[r²SCAN] CdHg₂Te₃ (112̄0) (space group P3m1), 6.9 Å slab: mean nearest-neighbour distance = 2.794 Å, separation of the film's two opposite outermost atomic planes = 5.058 Å, smallest interatomic separation = 2.780 Å
[GGA-PBE] B2 TiRu (110), 10.9 Å slab: mean nearest-neighbour distance = 2.618 Å, separation of the film's two opposite outermost atomic planes = 8.742 Å, smallest interatomic separation = 2.541 Å
[GGA-PBEsol] BeFeNiSi, (110) film, about 8 Å thick, with Ga for the outermost Be: mean nearest-neighbour distance = 2.300 Å, thickness between the outermost atoms = 6.877 Å, distance from a substituent to the closest unsubstituted atom of the slab = 2.407 Å
[GGA-PBE] Au4Ag, (001) film, about 7 Å thick ({110} on the underlying cubic axes) (remark: doubtful): mean nearest-neighbour distance = 2.847 Å
[GGA-PBE] TiNiGe₂ (010) (space group Pmn2₁), 11.8 Å slab: mean nearest-neighbour distance = 2.488 Å, separation of the film's two opposite outermost atomic planes = 10.51 Å, smallest interatomic separation = 2.418 Å
[GGA-PBE] IrCo₃ (110) (space group Cmc2₁), 4.4 Å slab: mean nearest-neighbour distance = 2.445 Å, separation of the film's two opposite outermost atomic planes = 3.044 Å, smallest interatomic separation = 2.435 Å
[GGA-PBEsol] Ta₂NbC₃ (101̄0) (space group P3̄m1), 8.2 Å slab: mean nearest-neighbour distance = 2.079 Å, separation of the film's two opposite outermost atomic planes = 6.962 Å, smallest interatomic separation = 1.999 Å
[GGA-PBE] AgAl₅ (100) (space group C2/m), 21.2 Å slab: mean nearest-neighbour distance = 2.837 Å, separation of the film's two opposite outermost atomic planes = 18.92 Å, smallest interatomic separation = 2.828 Å